Q: What does HSE06 hybrid DFT give for molybdenum substituting for indium in bixbyite In2O3 (charge +2, spin 1/2, on the In site with 6 O at a mean 2.19 Å, about C2 symmetry, nucleus: In with 6 O at 2.14 to 2.42 Å, 3.43 Å from the atom with the most spin, mean of 2 alike) (remark: the isotropic part lacks core polarization)?
A: The ¹¹⁵In hyperfine A-tensor eigenvalue with the smallest absolute value is 55.2 MHz, the indium-115 hyperfine tensor eigenvalue with the second-largest absolute value is 55.3 MHz and the largest-magnitude principal component of the indium-115 hyperfine interaction is 58.2 MHz.